According to r²SCAN, C17KSc22 (P-1) has a density of 3.27 g/cm³, an energy above competing phases of 98 meV/atom, a cohesive energy of 6.00 eV/atom and a states at Fermi level of 0.36 per eV per atom.
At the r2SCAN+D4 level, CdH6N2O6P2 (P3) shows a density of 3.12 g/cm³ and an energy above competing phases of 12 meV/atom.
According to r²SCAN, Rh4Si4Zr3 (Immm) has a density of 7.71 g/cm³, an energy above competing phases of 14 meV/atom, a cohesive energy of 6.32 eV/atom and a states at Fermi level of 0.51 per eV per atom.
At the r²SCAN level, Ir5MoPt3 (R-3m) shows a density of 20.67 g/cm³, an energy above competing phases of 30 meV/atom, a cohesive energy of 6.62 eV/atom and a states at Fermi level of 0.98 per eV per atom.